Compound; Case; Method; Result
transition state for the oxidative addition reaction MoCl₄ + H₂O → MoH(OH)Cl₄ in the gas phase; S = 0 pathway; ωB97X-D3(BJ); "absolute value of the imaginary frequency 1147 1/cm; Hirshfeld group charge Q of the atoms originating from the first reactant 0.06 e"
transition state of the gas-phase reaction Ru(chd)(CO)2 + C6H5OH → RuH(OC6H5)(chd)(CO)2; "singlet path; second reactant: a molecular model of a phenolic hydroxyl; surface modeled: an oxidised carbon mask, or a resist; chd: 1,3-cyclohexadiene"; ωB97X-D3(BJ); "absolute value of the imaginary frequency 1159 1/cm; Hirshfeld group charge Q of the atoms originating from the first reactant 0.26 e"
transition state of the gas-phase oxidative addition Ir(acac)(CO)2 + SiH2Cl2 → Ir(SiH2Cl)(acac)Cl(CO)2; "singlet path; acac: acetylacetonate"; ωB97X-D3(BJ); "absolute value of the imaginary frequency 74 1/cm; Hirshfeld group charge Q of the atoms originating from the first reactant 0.36 e"
the transition state of the gas-phase abstraction Ru(CH2CHCHCH2)(PhEt) + Cl → Ru(cyclo[C(CH2CH2)CHCHCHCHCH])(CH2CHCHCH2) + HCl; "doublet path; PhEt: ethylbenzene"; ωB97X-D3(BJ); "absolute value of the imaginary frequency 960 1/cm; Hirshfeld group charge Q of the atoms originating from the first reactant 0.19 e; net spin population (α − β) on the first reactant moiety 0.66"
transition state for conversion of SiHCl₃ and CH₃OH into SiCl₃OCH₃ and H₂ by homogeneous vapor-phase protonolysis; S = 0 pathway; ωB97X-D3(BJ); "absolute value of the imaginary frequency 1343 1/cm; silicon–hydrogen interatomic distance for the additional bond joining the reactants 1.86 Å; Si-H MBO (additional reactant–reactant bond) 0.19; Hirshfeld group charge Q of the atoms originating from the first reactant -0.17 e"
transition state for conversion of SiH(CH₃)₃ and HCl into SiHCl(CH₃)₂ and CH₄ by homogeneous vapor-phase protonolysis; S = 0 pathway; ωB97X-D3(BJ); "absolute value of the imaginary frequency 451 1/cm; silicon–hydrogen interatomic distance for the additional bond joining the reactants 1.83 Å; Si-H MBO (additional reactant–reactant bond) 0.17; Hirshfeld group charge Q of the atoms originating from the first reactant 0.31 e"
transition state of the gas-phase oxidative addition Rh(acac)(CO) + CH3CH2I → Rh(C2H5)(acac)I(CO); "singlet path; acac: acetylacetonate"; ωB97X-D3(BJ); "absolute value of the imaginary frequency 289 1/cm; Hirshfeld group charge Q of the atoms originating from the first reactant -0.07 e"
saddle point on the gas-phase reaction path from SiCl(CH₃)₃ + Si(OOH)(OSiH₃)₃ to Si(CH₃)₃(OOSi(OSiH₃)₃) + HCl; "singlet path; second reactant: a molecular model of a hydroperoxide; surface modeled: silica"; ωB97X-D3(BJ); "absolute value of the imaginary frequency 145 1/cm; Hirshfeld group charge Q of the atoms originating from the first reactant -0.16 e"